We ran HSE06 on r2SCAN geometries on an O atom (bonded to 2 In, 1 Ga and 1 Zn; 3.16 Å from the defect) at an O vacancy (charge 0; the missing O was bonded to 3 In; nearest metals In at 1.7 Å, In at 2.1 Å, In at 2.4 Å, Ga at 2.9 Å and Ga at 3.5 Å) in InGaZnO₄ quenched into the amorphous state at 3 K ps⁻¹ (remark: such values missed their lab check; a learned potential made the glass; the sign means little, as η is near 1) and found that its quadrupole coupling C_Q of ¹⁷O is 1.74 MHz.